Simulation summary

1. Ca2MoAgO6 (calcium molybdenum silver oxide) (C2/m): r2SCAN ΔHf -2.3 eV atom⁻¹
2. SrRh6Sn3P (P-6m2): r2SCAN density of states N(E) averaged over approximately EF ± 0.4 eV 0.428 states/eV per atom
3. Mn2CoInN (manganese cobalt indium nitride) (P4/mmm), +2% biaxial strain in (001), no Poisson relaxation: HSE06 calculated energy gap 0.0 eV
4. C8H6N2O2Se4 (P-1), +1.6% biaxial strain in the (100) plane, other dimensions held: rev-vdW-DF2 calculated energy gap 0.7 eV
5. RuBi2O6 (ruthenium bismuth oxide) (C2/m): PBEsol density of states N(E) averaged over approximately EF ± 0.4 eV 0.336 states/eV per atom
6. lithium orthoantimonate (I4/mmm), using the Li3UO4 cell parameters: HSE06 calculated minimum direct band gap 3.212 eV
7. TaSi2C3 (P3m1), at 6 GPa: r2SCAN cell parameter a 3.133 angstrom, c 15.94 angstrom, ρ 6.694 g cm⁻³, mean distance to the closest neighbouring atom 1.923 angstrom, mean bond length between the Ta site and its 4 nearest neighbours 2.050 angstrom
8. MgCuSTe (P4/mmm), at 1.5 GPa: PBEsol volume 19 A^3/atom
9. Zn2Si2P3Sb (C2): HSE06 ΔHf -0.3 eV atom⁻¹
10. trititanium aluminide (Pm-3n), using the V3Al cell parameters: HSE06 calculated energy gap 0.0 eV; vs observed: unstrained Ti3Al (P63/mmc): band gap = 0 eV (metallic, no gap)
11. KTlO (potassium thallium oxide) (C2/m), uniaxial [010] strain of -3.6%: HSE06 calculated energy gap 1.8 eV
12. VNiSi (vanadium nickel silicide) (P-62m): SOGGA (remark: not the ground state) magnetization M 0.2 μB per atom